First-principles data

formula & symmetry & case & functional & remark & highest optical phonon frequency at Γ [cm⁻¹] \\
\hline
rhombohedral In2PSb & R3m & - & PBEsol & without LO-TO splitting & 305 \\
orthorhombic Pb3GeS3Se & Pmmm & on the lattice of SnPb3S3Se & PET-OMAD-S (machine-learned potential) & without LO-TO splitting & 187 \\